Calculations on Cu2InAlTe4 (space group I-4) with PBEsol+D3(BJ) (remark: doubtful: it includes the strain energy of another functional's geometry) yield a formation enthalpy of -0.08 eV/atom.